Calculated properties

Hf2Co6B (space group Fm-3m) / MACE-MPA-0 (machine-learned potential) / lowest optical phonon at the zone centre (negative if imaginary): 76.99 cm⁻¹
Ba2IrZnO6 (space group Fm-3m) / MACE-MPA-0 (machine-learned potential) / lowest optical phonon at the zone centre (negative if imaginary): 81.03 cm⁻¹
Pb2HfNbSe6 (space group P4/mmm) / MACE-MPA-0 (machine-learned potential) / lowest optical phonon at the zone centre (negative if imaginary): -88.45 cm⁻¹
Ni6Al5Ga (space group Cmmm) / PBEsol / lowest optical phonon at the zone centre (negative if imaginary): 78.98 cm⁻¹
ordered K0.5Na0.5AlGe (space group P4mm), pressurized to 8 GPa / PET-OMAD-S (machine-learned potential) / lowest optical phonon at the zone centre (negative if imaginary): 103.3 cm⁻¹
Ta2WAl (space group P4/mmm) / PET-MAD-S 1.6 (machine-learned potential) / lowest optical phonon at the zone centre (negative if imaginary): 94.51 cm⁻¹
K4PdP2 (space group R-3m) / PET-OMat-S (machine-learned potential) / lowest optical phonon at the zone centre (negative if imaginary): 60.15 cm⁻¹
PtCu6 (space group R-3) / PET-OMat-S (machine-learned potential) / lowest optical phonon at the zone centre (negative if imaginary): 112.7 cm⁻¹
Sc2FeIn4Sn2 (space group I4/mmm) / r²SCAN / lowest optical phonon at the zone centre (negative if imaginary): 46.28 cm⁻¹
NaRa2ReO6 (space group Fm-3m) / PET-MAD-S 1.6 (machine-learned potential) / lowest optical phonon at the zone centre (negative if imaginary): 78.23 cm⁻¹
NbMoSi3C5 (space group P3m1) / SevenNet-l3i5 (machine-learned potential) / lowest optical phonon at the zone centre (negative if imaginary): 36.51 cm⁻¹
V2W3O12 (space group Pbcn) / PBEsol / lowest optical phonon at the zone centre (negative if imaginary): 48.79 cm⁻¹
Sr2AlNbO6 (space group C2/m) / PBEsol / lowest optical phonon at the zone centre (negative if imaginary): 12.31 cm⁻¹
Ba2SnAsBi (space group Cmc2_1) / MACE-MPA-0 (machine-learned potential) / lowest optical phonon at the zone centre (negative if imaginary): 34.03 cm⁻¹
Y2Pt4ZnAl3 (space group P-4m2) / SevenNet-0 (machine-learned potential) / lowest optical phonon at the zone centre (negative if imaginary): 39.25 cm⁻¹
CoNi4Si10 (space group C2/m) / PET-OMat-S (machine-learned potential) / lowest optical phonon at the zone centre (negative if imaginary): 108.9 cm⁻¹
GeSi4C (space group Imm2) / PET-OMat-S (machine-learned potential) / lowest optical phonon at the zone centre (negative if imaginary): 148.5 cm⁻¹
MgPd2Ag (space group F-43m) / optB88-vdW / lowest optical phonon at the zone centre (negative if imaginary): 115.7 cm⁻¹
La2V2Si3 (space group C2/m) / PET-OMat-S (machine-learned potential) / lowest optical phonon at the zone centre (negative if imaginary): 71.30 cm⁻¹
SrAg3 (space group P6_3/mmc) / MACE-MPA-0 (machine-learned potential) / lowest optical phonon at the zone centre (negative if imaginary): 39.84 cm⁻¹
ordered PtIn0.75Al0.25 (space group I4/mmm) / PBEsol / lowest optical phonon at the zone centre (negative if imaginary): 29.76 cm⁻¹
TiNb2MoO6 (space group R3) / MACE-MPA-0 (machine-learned potential) (remark: doubtful: it relaxed to a cell whose proportions differ from the given one's by over 8%) / lowest optical phonon at the zone centre (negative if imaginary): 75.19 cm⁻¹
ordered Mg0.25Cd0.5Zn0.25S (space group P-42m) / PBEsol / lowest optical phonon at the zone centre (negative if imaginary): 55.99 cm⁻¹ / mean electronic relative permittivity: 5.619 / long-wavelength refractive index (mean over directions): 2.370
RuCuAl (space group Imma) / PET-OMat-S (machine-learned potential) / lowest optical phonon at the zone centre (negative if imaginary): 27.79 cm⁻¹
K2NaUBr6 (space group Fm-3m) / SevenNet-0 (machine-learned potential) / lowest optical phonon at the zone centre (negative if imaginary): -34.56 cm⁻¹
UReB3 (space group P6_3/mmc) / LDA+SOC / lowest optical phonon at the zone centre (negative if imaginary): 124.7 cm⁻¹
CaSb2O4 (space group I4/mmm) / PBEsol / lowest optical phonon at the zone centre (negative if imaginary): -192.4 cm⁻¹ / mean electronic relative permittivity: 7.575 / long-wavelength refractive index (mean over directions): 2.752
Fe2Ir4Au3 (space group C2/m) / PET-OMat-S (machine-learned potential) / lowest optical phonon at the zone centre (negative if imaginary): 64.32 cm⁻¹
In3GaAl2Sb6 (space group C222) / SevenNet-l3i5 (machine-learned potential) / lowest optical phonon at the zone centre (negative if imaginary): 39.90 cm⁻¹
Mg4Zn2STe5 (space group P3m1) / PET-MAD-S 1.6 (machine-learned potential) / lowest optical phonon at the zone centre (negative if imaginary): -84.34 cm⁻¹
ordered Sn0.5Si6.5Pb (space group P-42m) / GFN1-xTB (tight binding) / lowest optical phonon at the zone centre (negative if imaginary): 39.36 cm⁻¹
LaTiP2 (space group R-3m) / PBEsol / lowest optical phonon at the zone centre (negative if imaginary): 143.3 cm⁻¹